Q: What does r2SCAN+D3(BJ) give for a two-dimensional (2D) nanosheet of monoclinic Ga3TeSeS [Cm] (2L)?
A: The directional harmonic mean hole mass ⟨1/m$_{h}$*⟩⁻¹ is 0.229 m0.

Q: What does DFT (PBEsol) give for Rb$_{6}$TaNbSe$_{6}$Te$_{2}$ [Cm, No. 8]?
A: The directional harmonic mean hole mass ⟨1/m$_{h}$*⟩⁻¹ is 1.142 m0 and the Rb$_{3}$NbSe$_{3}$Te–Rb$_{3}$TaSe$_{3}$Te mixing energy (Cmc21 endmembers as reference) is 0.004 meV per atom.

Task: estimate the PBEsol+D3 result for In$_{4}$S$_{3}$Se$_{3}$ [Pm, No. 6].
Answer: directional harmonic mean hole mass ⟨1/m$_{h}$*⟩⁻¹ 0.613 m0

Task: estimate the EV93 result for BaCuO$_{4}$ (barium copper oxide) [P$\bar{1}$, No. 2] (remark: doubtful).
Answer: directional harmonic mean hole mass ⟨1/m$_{h}$*⟩⁻¹ 2.920 m0

Task: estimate the r2SCAN meta-GGA result for Mg3BeGe4P8 [C2].
Answer: directional harmonic mean hole mass ⟨1/m$_{h}$*⟩⁻¹ 0.321 m0, median of the optical transition energies 4.698 eV and MgGeP$_{2}$–BeGeP$_{2}$ mixing energy (I$\bar{4}$2d endmembers as reference) 40.01 meV per atom

Task: estimate the DFT-LDA result for Ga2ScAlO6 [R3].
Answer: directional harmonic mean hole mass ⟨1/m$_{h}$*⟩⁻¹ 1.974 m0

Task: estimate the r2SCAN meta-GGA result for RbGeVCl6 [P312] (remark: doubtful).
Answer: directional harmonic mean hole mass ⟨1/m$_{h}$*⟩⁻¹ 3.787 m0

Q: What does DFT (PBEsol) give for TaGaOCl4 [C2]?
A: The directional harmonic mean hole mass ⟨1/m$_{h}$*⟩⁻¹ is 0.758 m0.

Task: estimate the r2SCAN+D3(BJ) result for a freestanding sheet of ZrTeS$_{4}$ [C2/m, No. 12] (1L nanosheet) (remark: doubtful).
Answer: directional harmonic mean hole mass ⟨1/m$_{h}$*⟩⁻¹ 0.313 m0

Task: estimate the AM05 result for LiRhSe2 [P-3m1].
Answer: directional harmonic mean hole mass ⟨1/m$_{h}$*⟩⁻¹ 0.926 m0

Task: estimate the r2SCAN meta-GGA result for NaCuF3 [Pnma] (remark: doubtful).
Answer: directional harmonic mean hole mass ⟨1/m$_{h}$*⟩⁻¹ 7.287 m0

Q: What does r2SCAN meta-GGA give for Y$_{2}$SSe$_{2}$ [Immm, No. 71]?
A: The directional harmonic mean hole mass ⟨1/m$_{h}$*⟩⁻¹ is 0.444 m0.